DFT results

Crystal	Symmetry	System	Method	Work function [eV]
Ti3CuAl2	P2/m	(001) surface, slab thickness = 6.8 Å	PBE	4.4